Calculations on C6H12P6O2N8Cl6 (space group P-1) with r2SCAN+rVV10 yield a bulk modulus of 13 GPa.
Calculations on TlRh₃O₆ (space group Cmcm) with r2SCAN yield a bulk modulus of 60 GPa.